First-principles data

When an isolated Ir adatom on Cu(100) is calculated with transition-state theory on PBEsol with r2SCAN+rVV10's prefactor (remark: the same calculation in r2SCAN+rVV10 missed its lab check on barriers; the prefactor is assumed, and may be tenfold off), the rate constant k$_{ex}$(25 °C) per path for exchange with a surface atom is 11 s⁻¹, the rate constant k$_{ex}$(100 °C) per path for exchange with a surface atom is 2200 s⁻¹, the rate constant k$_{ex}$(250 °C) per path for exchange with a surface atom is 920000 s⁻¹ and the rate constant k$_{ex}$(400 °C) per path for exchange with a surface atom is 2.6e+07 s⁻¹.